Computed values

Crystal; Space group; System; Method; Remark; Result; experimental value
BaCo2Ge2; I4/mmm; (100) surface, 5.9 Å film; DFT (PBEsol); -; density of states within about 0.2 eV of the Fermi level 0.814 states/eV per atom; -
A15 trichromium silicide; -; chromium-site hafnium (Hf_Cr), 1 in 24; r²SCAN+rVV10; -; substitution energy 1.07 eV; -
Ti2Mo3Si4; P21/c; -; hybrid DFT (HSE06); -; density of states within about 0.4 eV of the Fermi level 0.506 states/eV per atom; -
Fe₆Co(110) surface; I4/mmm, no. 139; 5.9 Å film; MACE-MPA-0 (machine-learned potential); -; surface energy 2.44 J/m²; -
VWGeSi₃; Amm2, no. 38; -; vdW-DF2; -; density of states within about 0.4 eV of the Fermi level 0.335 states/eV per atom; -
PbFCl-type NdSeF; -; neutral neodymium vacancy defect (Vac_Nd), 24-atom cell; DFT (PBEsol); doubtful; "net spin moment of the cell 18.45 μB; largest spin moment on one atom 2.905 μB"; -
tantalum pentoxide; Pmmn, no. 59; tantalum-site zirconium (Zr_Ta), 12.5% Zr; TASK; doubtful: the moment doesn't fit the electron count, so bands are partly filled on this k-mesh; "calculated widest gap near the Fermi level 3.188 eV; calculated gap between filled and empty levels 0.000 eV"; undoped Ta2O5 (phase not stated): band gap 4.0 eV (approximate)
CaZrIr₂; P4/mmm, no. 123; neutral zirconium on the iridium site (Zr_Ir), 32-atom cell, from the pure elements; PET-OMat-S (machine-learned potential); -; formation energy 2.25 eV; -